First-principles data

Within r2SCAN meta-GGA, WCu2In [P4/mmm] (on the lattice of WIr2In) is found to have a density of states N(E) averaged over approximately E<sub>F</sub> ± 0.2 eV of 0.370 states/eV per atom, a mean Fermi speed of 5.854 10⁵ m/s, a Drude ħω_p (rms average over x, y and z) of 5.299 eV, an intraband plasma frequency ω<sub>p</sub> (E ∥ ab) of 5.417 eV, a c-axis Drude plasma frequency of 5.054 eV and a (ρλ)_avg over directions of 12.82 10⁻¹⁶ Ω m².

GaCl [C2/m] (+1.2% shear strain between [100] and [010]) was studied in r2SCAN+D3(BJ), where its lowest optical phonon frequency at Γ (imaginary shown as negative) equals 61.14 cm^-1.